Computed values

Task: estimate the r2SCAN+U result for Ba2AmMoO6 in C2/m, No. 12 (remark: Two compounds that might be among its lowest competing phases, AmMo5O8 (structure by analogy, space group P2_1/c, with 56 atoms in its primitive cell) and Am4Mo4O11 (structure by analogy, space group Pbam, with 76 atoms in its primitive cell), went uncalculated, so the energy above the hull may be too low).
Answer: formation energy relative to the convex hull 11 meV atom⁻¹

Q: What does r2SCAN give for Sc11Mg13 in Cmmm, No. 65?
A: The product of resistivity and electron mean free path along the least favourable axis is 24.0 ×10⁻¹⁶ Ω m² and the charge-current spin polarization P_j is -15 %.

Q: What does r2SCAN+U shifted to the HSE06 gap give for PbVO(PO4) in P-1, No. 2?
A: The energy at which direct absorption first reaches 1 per micrometre is 3.01 eV, the theoretical offset of the absorption onset above the band gap is 0.07 eV, the energy at which direct absorption first reaches 10 per micrometre is 5.28 eV, the direct-transition absorption coefficient α(589 nm) is 0.00 per μm and the maximum theoretical PV efficiency for a 0.5-micrometer-thick absorber (direct absorption only) is 2.7 %.

Q: What does r2SCAN give for K4NpPu3O8 in R-3m, No. 166?
A: The density of states effective mass for electrons is 21 m_0, the effective density of states in the conduction band at 300 K is 2.4e+21 per cm³, the energy separation to the next conduction band of the same spin is 0.00 eV, the hole effective mass is 23 m_0, the m*_DOS,h is 24 m_0 and the 300 K effective density of valence-band states N_V is 2.9e+21 per cm³.

Q: What does r2SCAN+U give for Ag7V18O48 in P1?
A: The net magnetic moment μ is 0.01 μB per atom.

Q: What does r2SCAN give for Ti4Ru5Ge in P4/mmm, No. 123?
A: The bulk modulus K is 234 GPa.

Task: estimate the r2SCAN result for HfNb2Fe in Cmcm, No. 63.
Answer: Nb NQCC (absolute value) 21.6 MHz, highest zero-field quadrupole resonance frequency of the Nb nuclei 3.48 MHz, principal EFG component V_zz at the Fe site 5.43 ×10²¹ V/m² and (V_xx − V_yy)/V_zz at the Fe site 0.32

Task: estimate the r2SCAN result for Y12Co6Pt in Im-3, No. 204.
Answer: mean atoms-in-molecules (AIM) charge on Y 1.24 e, mean atoms-in-molecules (AIM) charge on Co -1.79 e and mean atoms-in-molecules (AIM) charge on Pt -2.77 e